Simulation summary

formula	system	functional	remark	result
W(CH3C(CH2)(CH3)N)((CH3)3CN)(N(CH3)2)2 adsorbed on Si-terminated tetragonal WSi2(112)	-	r2SCAN+rVV10//rev-vdW-DF2	the same calculation in rev-vdW-DF2 missed its lab check	formation energy relative to W(s), CH4(g), NH3(g) and H2(g) 8.01 eV
amorphous In-Ga-Zn oxide (In:Ga:Zn = 4:2:3)	O atom (bonded to 1 In, 1 Ga and 1 Zn at 1.84 to 2.09 Å), defect-free, quenched sample 1	LAK on r2SCAN geometries	such values missed their lab check; a learned potential made the glass	nuclear quadrupole coupling constant C_Q of ¹⁷O 3.98 MHz
gas-phase DI channel e⁻ + AsOCl → 2e⁻ + AsO⁺ + Cl	-	ωB97M-V//ωB97X-D3(BJ)	not checked against measurements	thermochemical onset at 0 K 11.77 eV
aqueous [GeF(OH)4]⁻	trigonal bipyramidal, singlet	B3LYP-D4/C-PCM with no outer waters	-	bond length r(O-H) at the H bearing the most positive charge 0.970 Å; zero-point vibrational energy (ZPVE) 148.5 kJ mol⁻¹; CN of Ge 5